First-principles data

Crystal & Space group & System & Method & Remark & Ionization potential (IP) [eV] \\
\hline
hexagonal BiSeBr & P6$_{3}$mc, #186 & sheet, 2-layer-thick film & HSE12 & doubtful & 7.2 \\
rhombohedral SbAt$_{3}$ & R-3, #148 & sheet, 1-layer & HSE06+D3(BJ) & - & 6.2 \\